{"formula": "monoclinic CrAlSe3", "sg": "P2_1/m, No. 11", "xc": "HSE", "computed energy gap [eV]": 1.62}